gaseous Ir(OH), name: hydroxoiridium by CCSD(T)//ωB97X-D3(BJ) (remark: not checked against measurements) → adiabatic ionization energy 8.76 eV
gaseous [GaI3]2, name: gallium triiodide dimer by B2GP-PLYP-D3(BJ)//ωB97X-D3(BJ) (remark: not checked against measurements) → adiabatic IE with rearrangement upon ionization 8.37 eV, adiabatic EA with rearrangement of the anion 2.59 eV
gaseous GaMe3, name: trimethylgallium (TMGa) by r2SCAN-D4//ωB97X-D3(BJ) (remark: not checked against measurements) → adiabatic ionization energy 8.35 eV
gaseous CH2NMe2, name: dimethylaminomethyl radical by r2SCAN-D4//ωB97X-D3(BJ) → adiabatic ionization energy 5.67 eV
gaseous FeI2(CO)2, name: dicarbonyldiiodoiron by ωB97M-V//ωB97X-D3(BJ) (remark: not checked against measurements; a ground state's spin is unsure; spin-contaminated) → adiabatic IE with rearrangement upon ionization 8.62 eV
gaseous WCl4(SH), name: tetrachloro(sulfanyl)tungsten by ωB97M-V//ωB97X-D3(BJ) (remark: not checked against measurements) → adiabatic IE with rearrangement upon ionization 8.22 eV
gaseous Hthd, name: 2,2,6,6-tetramethyl-3,5-heptanedione (enol) by r2SCAN-D4//ωB97X-D3(BJ) → adiabatic ionization energy 8.15 eV
gaseous CClBr3, name: tribromochloromethane by r2SCAN-D4//ωB97X-D3(BJ) (remark: not checked against measurements; the ion is at best metastable) → adiabatic IE with rearrangement upon ionization 9.86 eV
gaseous SiH3, name: silyl radical by PBE0-D3(BJ)//ωB97X-D3(BJ) → adiabatic ionization energy 8.22 eV
gaseous IO, name: iodine monoxide by B2GP-PLYP-D3(BJ)//ωB97X-D3(BJ) → adiabatic ionization energy 9.53 eV
gaseous MnMe2, name: dimethylmanganese by CCSD(T)//ωB97X-D3(BJ) (remark: not checked against measurements) → adiabatic ionization energy 7.81 eV
gaseous SO3, name: sulfur trioxide by CCSD(T)//ωB97X-D3(BJ) (remark: not checked against measurements) → adiabatic ionization energy 12.87 eV, E(neutral) − E(anion) with both at the neutral equilibrium geometry 0.60 eV, VDE of the anion 3.36 eV